r2SCAN predicts that the (151) surface of Nb5Co (Cmmm) (no spin) has a vacuum work function of 4.11 eV.
r2SCAN gives a (011̄8)-oriented rhombohedral Al2 C1 Cd2 surface (R3̄m) a vacuum work function of 3.73 eV.
r2SCAN predicts that a (0001)-oriented hexagonal N2 Sn1 Ta1 surface (P6₃/mmc) has a vacuum work function of 4.04 eV.
r2SCAN predicts that the (011) surface of SrRhO3 (Pnma) has a vacuum work function of 4.35 eV.
r2SCAN gives the (30-1) surface of CrAl2C2 (C2) a vacuum work function of 3.99 eV.
r2SCAN gives a (041)-oriented orthorhombic Al1 B4 Fe5 surface (Pmmm) a vacuum work function of 4.69 eV.
r2SCAN+rVV10 predicts that a (0001)-oriented trigonal Al3 Co2 Te8 surface (P3̄m1) (no spin) has a vacuum work function of 5.37 eV.
r2SCAN predicts that a (102)-oriented tetragonal B3 Ni5 surface (I4/mcm) (no spin) has a vacuum work function of 5.11 eV.
r2SCAN gives a (011̄2)-oriented rhombohedral C2 N7 Ta9 surface (R3̄m) a vacuum work function of 4.60 eV.
r2SCAN predicts that a (201)-oriented orthorhombic Au4 Cu1 K1 surface (Cmmm) has a vacuum work function of 3.96 eV.
r2SCAN gives a (110)-oriented B2 CoGa surface a vacuum work function of 4.85 eV.
r2SCAN predicts that a (001)-oriented tetragonal Al2 Au1 Ru1 surface (P4/mmm) has a vacuum work function of 5.03 eV.